First-principles data

[DFT-PBEsol] Ta2C (space group P-31m): theoretical density = 15.23 g/cc, mean nearest-neighbour distance = 2.167 Å, lattice parameter a = 5.373 Å, lattice constant c = 4.892 Å, mean C–neighbor distance (6 nearest neighbors) = 2.170 Å [measured: Ta2C (P-3m1): density 15.1 g/cm³ (298 K)]
[DFT-r2SCAN] Zn3CdTeSe3 (space group R3m): theoretical density = 5.454 g/cc, mean nearest-neighbour distance = 2.519 Å, lattice parameter a = 8.351 Å, lattice constant c = 10.18 Å, mean Te–neighbor distance (4 nearest neighbors) = 2.643 Å, mean Se–neighbor distance (4 nearest neighbors) = 2.527 Å